DFT results

LaSc (Pmma); vdW-DF-C09; calculated bandgap: 0.0 eV
ordered Sn0.125Si0.875 (P3m1), V_Sn×, in the silicon-rich limit, using a cell of 32 atoms; LDA (remark: doubtful: it includes the strain energy of another functional's geometry); E_f: 3.4 eV
ordered Sn0.5Si0.25Ge0.25O2 (Immm); MACE-MPA-0 (machine-learned potential); atomic volume: 11 Å³ per atom
ordered In0.5Ga0.5Te0.75Se0.25 (Fmm2); PET-OMAD-S (machine-learned potential); atomic volume: 28 Å³ per atom
ordered PtGe0.5Si0.5 (Pmn21), (100) facet, 3.7 Å slab; PBE; work function φ: 4.8 eV
AlIn2As2Sb (P3m1); PBEsol (remark: doubtful); Voigt–Reuss–Hill shear modulus: 21.93 GPa; Hill Young's modulus EH: 57.91 GPa; elastic modulus C11: 83.28 GPa; elastic modulus C12: 44.35 GPa; elastic modulus C13: 31.05 GPa; elastic modulus C33: 104.1 GPa
Zn2CdS2Se (Imm2); Stillinger-Weber (force field); atomic volume: 22 Å³ per atom
ordered ScIn0.5Ga0.5O3 (R3), Ga_i×, cell size N_atoms = 40; PBEsol; calculated largest gap near EF: 2.091 eV; calculated HOMO-LUMO energy gap ΔEHL: 0.000 eV